At the r2SCAN level, Hf2Ta6SiGe3 (C2) shows a R(589 nm) of 49.79 %, a n(589 nm) of 3.688, a n(193 nm) of 2.569 and a 193 nm extinction coefficient of 2.085.

According to HSE06+D3, dimorphite (As4S3) (Pnma) (at 1 GPa) has a distance from sulfur to the furthest atom in its first coordination sphere of 2.237 angstrom and a volume change of -11.06 %.

According to PBEsol, rhombohedral Ta₂Mn₃Co (#166) has an enthalpy of formation of -0.3 eV/atom.

At the HSE06 level, monoclinic Ag₂HgSiS₃Te (#8) ((010) plane strained biaxially by -2%) shows a computed min. direct gap of 1.437 eV, an E_strained − E_unstrained of 5.588 meV/atom and a ⟨σ∥⟩ (tension positive) of -1.747 GPa.

According to PBEsol, cubic Ba₂TiTaO₆ (#225) (4.5 GPa) has a volume of 13 A^3/atom.

At the LDA (VWN) level, tetragonal Mn₅Fe₂Ni₃ (#123) shows a density of states N(E) averaged over approximately EF ± 0.2 eV of 1.144 states/eV per atom, a spin polarisation in the vicinity of the Fermi level of 14.69 % and a highest spin moment of any atom of 3.214 Bohr magnetons.

At the r2SCAN level, RbMgP (P4/nmm) shows a bulk modulus B of 29 GPa.

At the LDA level, monoclinic Hf₆CN₅ (#12) (-2.4% [010] uniaxial strain) shows a density of states N(E) averaged over approximately EF ± 0.4 eV of 0.260 states/eV per atom.

At the r2SCAN level, NiNb2O6 (P42/mnm) (remark: doubtful: two programs disagree under PBEsol) shows a computed VBM–CBM gap of 2.1 eV. In experiments on NiNb2O6 (columbite-type orthorhombic, Pbcn), the band gap is 2.2 eV.

At the PBEsol level, rhombohedral PtAuAg₂ (#166) (+2.4% uniaxial deformation along [0001], cell otherwise fixed) (remark: doubtful) shows an E_strained − E_unstrained of 6.366 meV/atom.

According to HSE06+D3(BJ), trigonal Hf₃S₄SeTe (#156) ((0001) plane strained biaxially by -0.8%) has a density of states N(E) averaged over approximately EF ± 0.2 eV of 0.149 states/eV per atom.

At the PET-OMat-S (machine-learned potential) level, ZrAl3-type Pd₃In (+1.5% [001] uniaxial strain) shows a volume of 16 A^3/atom.

At the LDA level, NbSn4S6Se4 (P3m1) shows a density of states N(E) averaged over approximately EF ± 0.4 eV of 0.196 states/eV per atom.

According to PET-MAD-S 1.6+D3(BJ) (machine-learned potential), rhombohedral Na₄ZnAs₂ (#166) has a Voigt–Reuss–Hill shear modulus of 8.67 GPa, an aggregate Young's modulus Y (VRH) of 23.24 GPa, a C11 of 45.72 GPa, a C12 of 7.68 GPa, a C13 of 14.02 GPa and a C33 of 60.09 GPa.

According to r2SCAN, orthorhombic La₂BiTe (#70) has a density of states N(E) averaged over approximately EF ± 0.4 eV of 0.522 states/eV per atom.

According to LAK, tetragonal CdGeS₂ (#123) has a volume of 21 A^3/atom.